At the r²SCAN level, tetragonal magnesium acetylide (P4₂/mnm, #136) (+3% biaxial strain in the (100) plane) shows an energy relative to the unstrained cell of 4.962 meV/atom and a mean in-plane stress, positive in tension of 2.094 GPa.